Calculated properties

| Compound | Space group | System | Theory | Remark | Result |
|---|---|---|---|---|---|
| CoCp(CO)2 adsorbed on bare amorphous InGaZnO4 | - | coverage 0.86 per nm², intact | rev-vdW-DF2//r2SCAN+rVV10 | not checked against measurements; one small patch, and a learned potential made the glass; a bond of the surface opens | binding energy to the surface (negative if bound) -1.97 eV |
| CH3O adsorbed on Ir(111) precovered with 13.6 F per nm² | - | 1.03 nm² cell | r2SCAN+rVV10//rev-vdW-DF2 | the same calculation in rev-vdW-DF2 missed its lab check on clean surfaces | energy of formation from CH4(g), H2O(g) and H2(g) 0.77 eV; coverage-induced change in adsorption energy from the clean surface (positive if weaker) -0.33 eV |
| Al-substituted anatase TiO2 with 2 Al on the Ti sublattice and 1 vacancy on the O sublattice per 12 f.u. | - | one quasi-random cell, stress-free | r2SCAN+rVV10 | this method missed its lab check; these methods wrongly put other TiO2 phases below rutile | E_rel (rutile reference) -14.4 meV per formula unit |
| OH-terminated amorphous SiO2 (4.1 OH nm⁻²) | - | N atom (in a molecule with no bond to the surface; bonded to 2 C; accepting an H bond from O) of intact adsorbed imidazole, coverage 0.69 per nm² | r2SCAN ΔSCF on r2SCAN+rVV10 geometries | not checked against measurements; one small patch, and a learned potential made the glass; the surface is metastable, as it has a lower form | core-level N 1s binding-energy shift (relative to N bonded to 2 C in gaseous imidazole) 0.29 eV; initial-state part of the N 1s shift (relative to N bonded to 2 C in gaseous imidazole) 1.21 eV; final-state (screening) part of the N 1s shift (relative to N bonded to 2 C in gaseous imidazole) -0.92 eV |
| gaseous GeF4(NCMe) | - | name: (acetonitrile)tetrafluorogermanium | ωB97M-V//ωB97X-D3(BJ) | - | germanium 4s content of the orbital containing the added electron in the fragmented negative ion 38 %; fluorine 2p content of the orbital containing the added electron in the fragmented negative ion 35 %; germanium 4p content of the orbital containing the added electron in the fragmented negative ion 20 %; proportion of the fragmented anion's extra-electron orbital not accounted for by shells occupied in the isolated atoms 5 %; RMS radius of the excess-electron orbital in the fragmented anion 1.7 Å |
| (La, Na) co-doped Ruddlesden-Popper Sr3Ti2O7 (2 La and 2 Na on Sr sites per 2 formula units) | - | lowest arrangement found, stress-free, space group Cc, the ideal Ruddlesden-Popper cell's axes a ≤ b | DFT (PBEsol) | the same calculation in PBEsol on the r2SCAN+rVV10 structure missed its lab check | ion-clamped dielectric constant in the a direction 5.37; ion-clamped dielectric constant along b 5.37; high-frequency dielectric constant along c 4.76 |
| β-Si3N4(0001) terminated with 6.0 NH2 and 6.0 NH groups per nm² | - | reaction N-MoF5* + NH3 + NH3 → N-MoF4(NH2)* + NH3·HF (co-reactant's ligand exchange; following N-H* + MoF6 → N-MoF5* + HF; the grafted Mo is bonded to one N of the surface; one surface proton has also moved), 1.50 nm² cell | HSE06-D3(BJ)//r2SCAN+rVV10 | not checked against measurements | E_coads of both molecules before reaction, negative = bound -0.93 eV; product-complex energy relative to the separated reactants (products adsorbed, not yet desorbed) -0.44 eV |
| an adatom of Cl on free-standing monolayer 2H-WS2 | - | - | r2SCAN+rVV10 with spin–orbit coupling | such values missed their lab check | E(+/0) - E_VBM -0.19 eV; E_CBM - E(+/0) 1.90 eV; ε(+1/0) vs. vacuum -5.91 eV; E(0/-) - E_VBM 0.88 eV; E_CBM - E(0/-) 0.83 eV; ε(0/-1) vs. vacuum -4.84 eV |
| Cl substituting for Co at the coincidence interface of Si-terminated CoSi2(111) with N-terminated WC-type TaN(0001) | - | one solute atom per 0.86 nm², matched at 7:12 surface cells, rotated by 10.9°, TaN strained by -2.2% and -2.2% | RPBE | not checked against measurements; an idealized interface, with no sites tried inside the TaN; a lower structure may exist; the clean interface may be only metastable | energy of the solute at its most stable segregation site minus that on a substitutional site in bulk CoSi2 -1.48 eV |
| L10 PtCd | - | r2SCAN structure | LAK | - | ρ₀λ product along a (constant mean free path approximation) 12.4 ×10⁻¹⁶ Ω m²; ρ₀λ product along c (constant mean free path approximation) 9.49 ×10⁻¹⁶ Ω m²; resistivity-mean free path product ρλ in the constant-λ approximation (from the orientationally averaged conductivity) 11.3 ×10⁻¹⁶ Ω m² |
| gas-phase dissociative electron attachment e⁻ + IrMeF3 → IrMeF2 + F⁻ | - | - | CCSD(T)//ωB97X-D3(BJ) | not checked against measurements; a ground state's spin is unsure | thermodynamic threshold energy at 0 K -0.70 eV |
| Al(C2H5)3 adsorbed on Al-terminated θ-CuAl2(001) precovered with 2.2 dmap per nm² | - | 1.83 nm² cell, dmap: 1-dimethylamino-2-propoxide | rev-vdW-DF2 | the surface itself rearranges; it may split as it lands | r_max(Al–C), adsorbate-internal bonds 2.01 Å; intra-adsorbate C–C bond length 1.54 Å |
| gaseous MoF2Cl2⁻ | - | quartet, anion of: dichlorodifluoromolybdenum | ωB97X-D3(BJ) | - | centre-to-ligand Mo–F distance 1.895 Å; centre-to-ligand Mo–Cl distance 2.402 Å; Cl–Mo–Cl angle 150 degrees; angle Cl-Mo-F 96 degrees; F–Mo–F angle 130 degrees |
| hydrogen-passivated Si(100)-2×1 surface with one hydrogen atom on each dimer atom | - | etch step (*O)(*Si)(*SiH)SiH + HCl(g) → (*Si)(*SiH)SiHCl + *OH (HCl breaking the Si-O back bond; O inserted in one of its back bonds), 1.18 nm² cell | r2SCAN+rVV10 | its k-points omit Γ, so the gap may be too wide | E_HOMO − E_vac of the slab before reaction -5.34 eV; E_LUMO − E_vac of the slab before reaction -3.49 eV |
| B19 WIr | Pmma | (010) top surface, current along [100], single crystal with fully diffuse surfaces | r2SCAN + a Boltzmann size-effect model | not checked against measurements; its bulk resistivity comes from a calculation that missed its lab check | electrical resistivity as a 5 nm thin film at 295 K 17.9 μΩ·cm; electrical resistivity as a 10 nm thin film at 295 K 14.9 μΩ·cm; electrical resistivity as a 20 nm thin film at 295 K 13.3 μΩ·cm |
| the reaction cyclo[CH(SiI3)CHCHCHCH]* → cyclo[CH(SiI2)CHCHCHCH]* + I* on Si-terminated C54-TiSi2(111) | - | - | rev-vdW-DF2 | not checked against measurements | energy of reaction with all species adsorbed separately -1.04 eV |
| gas-phase reaction InCl2(NMe2) → InCl(NMe2) + Cl | - | - | r2SCAN-D4//PBE0-D3(BJ) | not checked against measurements | BDE_298 353.8 kJ/mol |
| wurtzite ZnO | P63mc | Ag on Zn's site, charge +1, spin 1, about Cs symmetry, nucleus: Zn with 4 O at 1.95 to 2.01 Å, 3.41 Å from the atom with the most spin, mean of 2 alike | HSE06 hybrid DFT | - | CQ(⁶⁷Zn) 11.3 MHz; asymmetry parameter η 0.26; Voronoi spin population of the atom 0.004 electrons; PAW-sphere s spin population of the atom -0.003 electrons; p-projected spin magnetization within the atom's PAW sphere -0.002 electrons; Nd↑ − Nd↓ in the atom's PAW sphere 0.010 electrons |
| Y3PbC | Pm-3m | r2SCAN structure | LAK | - | ρλ at constant λ 21.7 ×10⁻¹⁶ Ω m² |
| sinoite (Si2N2O) | - | point defect P_Si, charge 0, spin 1/2, about C1 symmetry, nucleus: Si with 1 O at 1.63 Å and 3 N at 1.71 to 1.72 Å, 2.98 Å from the atom with the most spin | PBEsol on HSE06 geometries | this charge is never the stable one; the isotropic part lacks core polarization | ²⁹Si Fermi contact term 3.97 MHz; anisotropic HF interaction constant b for ²⁹Si (defined by A∥ = a + 2b) -1.70 MHz |
| electron-attachment-induced CO loss from gas-phase MnI(CO) giving MnI⁻ | - | - | PBE0-D3(BJ)//ωB97X-D3(BJ) | not checked against measurements | thermodynamic threshold energy at 0 K -0.61 eV |
| Ge(100)-(2×1), with one Cl on each dimer atom | - | etch step (*Ge)2(*GeCl)GeCl + H2O(g) → (*Ge)2GeCl(OH) + *GeHCl (H2O breaking the Ge-Ge dimer bond), 1.28 nm² cell | RPBE//r2SCAN+rVV10 | not checked against measurements | adsorption energy E_ads before reaction (negative = exothermic) 0.22 eV; product energy relative to the separated reactants 1.51 eV; reaction energy at the most favourable site found (product relative to separated reactants) 1.24 eV |
| Si–N bond cleavage by aqueous HF2⁻ in the silicon nitride cluster model Si(NHSiH3)3-NH2 | - | 3 further explicit waters, etchant at 1 mol/L, associative path | DLPNO-CCSD(T)/CBS//B3LYP-D4 plus ωB97M-V/SMD solvation | this method missed its lab check | ΔG(separated reactants → reactant complex) at 25 °C 23.8 kJ/mol; ΔG of TS1 for Si-F bond formation at 25 °C with respect to the separate reactants 43.4 kJ/mol; G(adduct intermediate) − G(separated reactants) at 25 °C -32.2 kJ/mol; Gibbs free energy change ΔG on going from the separated reactants to the second TS (Si–N scission) at 25 °C -3.7 kJ/mol; Gibbs free energy of the product complex relative to the separated reactants at 25 °C -52.3 kJ/mol |
| electron-attachment-induced NH2 loss from gas-phase Zr(NH2)3 giving Zr(NH2)2⁻ | - | - | PBE0-D3(BJ)//ωB97X-D3(BJ) | not checked against measurements | thermodynamic threshold energy at 0 K 3.99 eV |